First-principles data

We ran r²SCAN on Gd-155 Mossbauer data on GdTcSi in P4/nmm and found that its Gd Mössbauer isomer shift with respect to a source in SmPd₃ is 0.32 mm/s, its gadolinium nuclear quadrupole coupling e²Qq is -3.01 mm/s, its zz component of the Gd electric-field-gradient tensor in its principal axis system is -6.84 ×10²¹ V/m² and its gadolinium electric field gradient (EFG) asymmetry parameter is 0.00.

When Mg₂Rh₂PdZn₅ in P4/mbm is calculated with r²SCAN, the PDOS(E_F) of rhodium 4d orbitals per eV per atom of Rh is 0.44, the PDOS(E_F) of palladium 4d orbitals per eV per atom of Pd is 0.20 and the PDOS(E_F) of zinc 3d orbitals per eV per atom of Zn is 0.009.

When C₁₀H₈Cl₂N₈Zn in Cc is calculated with r2SCAN+SOC, the valence-band spin splitting is 18 meV, the spin-splitting parameter α of the valence band is 0.13 eV Å and the conduction-electron spin splitting is 0.00 meV.

We ran r²SCAN on YZrCu in Cmcm and found that its optical dielectric constant (real part, 633 nm) is -1.3 and its imaginary permittivity ε″ at 633 nm is 20.